Crystal; System; Theory; Remark; Result
Al on Si's site with added H near the interface of nitrided SiO2 on the polar faces of 4H-SiC; 3.1 Å into the 4H-SiC from interface 1, the Si face, (0001), of 4H-SiC against nitrided SiO2; r2SCAN; "one site in one model; this method missed its lab check"; "C-H bond length (charge state 0) 1.110 Å; harmonic C-H stretch wavenumber (charge state 0) 2899 cm-1; anharmonic C-H stretch wavenumber (charge state 0) 2776 cm-1; harmonic C-D stretch wavenumber (charge state 0) 2129 cm-1; anharmonic C-D stretch wavenumber (charge state 0) 2062 cm-1"
gaseous EtSH; name: ethanethiol; ωB97X-D3(BJ); -; "C-H bond length 1.093 Å; C-C distance 1.522 Å; C-S bond length 1.813 Å; S-H bond length 1.339 Å"
gaseous tBuCl; name: tert-butyl chloride; ωB97X-D3(BJ); -; "C-H bond length 1.100 Å; C-C bond length 1.526 Å; C-Cl bond length 1.815 Å"
gaseous pyrrolidine; -; ωB97X-D3(BJ); -; "C-H bond length 1.102 Å; C-C bond length 1.549 Å; C-N bond length 1.467 Å; N-H bond length 1.015 Å"
gaseous CH3OO⁻; singlet, anion of: methylperoxyl radical; ωB97X-D3(BJ); -; "C-H bond length 1.106 Å; C-O bond length 1.380 Å; O-O distance 1.458 Å"
gaseous C6H6; name: benzene; ωB97X-D3(BJ); -; "C-H bond length 1.085 Å; C-C bond length 1.390 Å"
gaseous Me2S2⁻; doublet, anion of: dimethyl disulfide; ωB97X-D3(BJ); -; "C-H bond length 1.094 Å; C-S bond length 1.809 Å; S-S distance 2.722 Å"